- rubidium magnesium chloride (RbMgCl3) (Pm-3m): DFT-r2SCAN stabilisation energy of the self-trapped hole relative to the delocalised hole 0.82 eV, separation between the STH level and the top of the valence band 2.72 eV, self-trapped hole (STH) migration energy 0.26 eV
- zinc chloride (ZnCl2) (I-42d): rev-vdW-DF2 magnetic moment 0.00 μ_B/atom
- Ba2ErO6Sb (Fm-3m): DFT-r2SCAN E_form -2.98 eV per atom
- Ba2O5W (Pnma): DFT-r2SCAN average volume per atom 15.3 Å³/atom
- BAs grown at 900 °C (anion share 1) with Be at a doping level of 10^18.8 cm⁻³: HSE (25% exact exchange, 33% in cubic BN) defect energies in mass action (remark: in holes, at the solubility limit) log₁₀(doping limit/cm⁻³) 18.97
- CaPd6Tl (Pmma): DFT-r2SCAN magnetic moment 0.00 μ_B/atom
- N2Th2Zn (I4/mmm): DFT-r2SCAN magnetic moment 0.00 μ_B/atom
- CuRu2Sn3Ta3(010) (Cc): DFT-r2SCAN E_vac − EF 4.32 eV